crystal  space group  method  bulk modulus [GPa]
Ti₂MoSn  Cmcm, #63  r2SCAN  152
Ca₂Pt₂ZnIn₃  Cm, #8  r2SCAN  71
rhombohedral NdOF  R3̄m, #166  r2SCAN  133
ZrFe₂Zn₂₀  Fd3̄m, #227  r2SCAN  104
HfTi₂Al₅  I4/mmm, #139  r2SCAN  118
SrRu2P2  I4/mmm  r2SCAN  96
Ca₂Pd₃ZnAl₄  P4̄m2, #115  r2SCAN  87
Mg₆Rh₂Pt  P3̄m1, #164  r2SCAN  86
Ca3Al2As4  C2/c  r2SCAN  55
Tl(IO₃)₃  R3̄, #148  r2SCAN+rVV10  39
Y₂NiIrAl₄  Amm2, #38  r2SCAN  101
LaY₂Ag₄Sn₄  Immm, #71  r2SCAN  78
CuTi2Te4  Fd-3m  r2SCAN+rVV10  66
Ba₂Au₄InGe₃  P4̄m2, #115  r2SCAN  72
CaAgGa  Imm2, #44  r2SCAN  59
YCu₂ScTe₄  P2/m, #10  r2SCAN+rVV10  50
V₁₂Si₃As  Pmmm, #47  r2SCAN  208
La3MgAlTe7  P63  r2SCAN+rVV10  40
Gd₂Co₃Zn₁₄  R3̄m, #166  r2SCAN  101
SrMgMn(PO₄)₂  P1̄, #2  r2SCAN+U  81
BaMgAsF  P4/nmm, #129  r2SCAN  48
Y₂Fe₂Sn₂C  C2/m, #12  r2SCAN  90
MoMnIr2  P4/mmm  r2SCAN  260
Pb₂TiO(SeO₃)₂ClF  P2₁, #4  r2SCAN  42